Calculated properties

Q: What does r2SCAN give for cubic Ti6Sn2O in Fm-3m?
A: The lattice constant a is 8.324 Å.